DFT results

BaSi (space group No. 63), cell parameters taken from BaGe | DFT (PBEsol) (remark: doubtful) | ⟨v_F⟩: 2.748 10⁵ m/s
Heusler Co2MnSb (space group No. 225) | LDA (VWN) | ⟨v_F⟩: 3.091 10⁵ m/s | max. atomic spin moment m_s: 3.339 Bohr magnetons
TlInBi2 (space group P4/mmm) | DFT (PBE) (remark: doubtful) | ⟨v_F⟩: 6.088 10⁵ m/s
LuIn3 (space group No. 221) | DFT (PBE) (remark: doubtful) | ⟨v_F⟩: 7.631 10⁵ m/s
Li2InMg (space group No. 225), under an applied pressure of 2 GPa | r2SCAN meta-GGA (remark: doubtful) | ⟨v_F⟩: 10.79 10⁵ m/s
B2 AuZn (space group Pm-3m) | DFT (PBEsol) (remark: doubtful) | ⟨v_F⟩: 15.21 10⁵ m/s
B2 CuPd, (001) in-plane biaxial strain of +1% | AM05 | ⟨v_F⟩: 3.870 10⁵ m/s | strain energy per atom: 1.488 meV/atom | average in-plane stress (σ_xx + σ_yy)/2 (tensile > 0): 0.939 GPa
HfN (space group No. 186) | DFT (PBE) (remark: doubtful) | ⟨v_F⟩: 4.029 10⁵ m/s
HfMoN2 (space group No. 164), (10-10) in-plane biaxial strain of -3% | DFT (PBE) (remark: doubtful) | ⟨v_F⟩: 3.347 10⁵ m/s
hcp Ag | DFT (PBEsol) (remark: doubtful) | ⟨v_F⟩: 12.84 10⁵ m/s
TiS (space group No. 187) | BLYP | ⟨v_F⟩: 2.365 10⁵ m/s
TiCoIrAl (space group No. 47), (010) in-plane biaxial strain of +2% | r2SCAN meta-GGA | ⟨v_F⟩: 4.743 10⁵ m/s
B2 ScAl (space group No. 221), cell parameters taken from ScPt | DFT (PBE) (remark: doubtful) | ⟨v_F⟩: 4.564 10⁵ m/s
NbAl2 (space group No. 225) | revTPSS (remark: doubtful) | ⟨v_F⟩: 3.829 10⁵ m/s
YGa3 (space group No. 221) | DFT (PBEsol) (remark: doubtful) | ⟨v_F⟩: 7.625 10⁵ m/s
Hg2SSe (space group Amm2), on the lattice of Pb2SSe | DFT-LDA | ⟨v_F⟩: 2.780 10⁵ m/s
CsCl-type SiCo (space group No. 221) | r2SCAN meta-GGA (remark: doubtful) | ⟨v_F⟩: 2.577 10⁵ m/s
GdScTe2 (space group No. 166), under uniaxial strain of -1.6% in the [1-100] direction | DFT (PBEsol) | ⟨v_F⟩: 2.975 10⁵ m/s | max. atomic spin moment m_s: 6.681 Bohr magnetons | strain energy per atom: 0.841 meV/atom | applied uniaxial stress (σ > 0 for tension): -0.675 GPa
MnTe (space group No. 194), under an applied pressure of 2 GPa | DFT (PBEsol) | ⟨v_F⟩: 3.131 10⁵ m/s | max. atomic spin moment m_s: 3.560 Bohr magnetons [lab value: MnTe (NiAs type, P63/mmc) at ambient pressure: ordered moment = 5 μB (for Mn)]
hcp La (space group No. 194), (0001) in-plane biaxial strain of +3% | DFT (PBE) | ⟨v_F⟩: 3.216 10⁵ m/s | average in-plane stress (σ_xx + σ_yy)/2 (tensile > 0): 1.377 GPa
1T-PtTe2 | r2SCAN+rVV10 (remark: doubtful) | ⟨v_F⟩: 5.276 10⁵ m/s
gamma-CuTi-type TiAg, (001) in-plane biaxial strain of +1.5% | DFT (PBEsol) (remark: doubtful) | ⟨v_F⟩: 2.840 10⁵ m/s
AgCuAl2 (space group No. 160), (11-20) in-plane biaxial strain of -2% | DFT (PBE) (remark: doubtful) | ⟨v_F⟩: 8.012 10⁵ m/s
TiPt (space group No. 221), cell parameters taken from TiFe | DFT (PBE) (remark: doubtful) | ⟨v_F⟩: 4.639 10⁵ m/s